DFT results

[r2SCAN+rVV10] cluster of 6 iron atoms on a silanized, (101)-oriented α-cristobalite SiO2 substrate with 2.4 trimethylsilyloxy and 2.4 OH groups per square nanometre (remark: this method missed its lab check; reactions weren't searched for, so a lower one may exist): energy of a form that breaks surface bonds, relative to the lowest intact form = -2.78 eV
[PBEsol] supported Ni_5 cluster on θ-TaN(0001) terminated by a complete NH layer at the next N positions (remark: an idealized termination; the same calculation in r2SCAN+rVV10 missed its lab check; reactions weren't searched for, so a lower one may exist): energy of a form that breaks surface bonds, relative to the lowest intact form = -2.00 eV
[r2SCAN+rVV10] a 4-atom Ti cluster on bare rutile TiO2(110) (remark: depends on the slab's thickness; this method missed its lab check; reactions weren't searched for, so a lower one may exist): energy of a form that breaks surface bonds, relative to the lowest intact form = -1.17 eV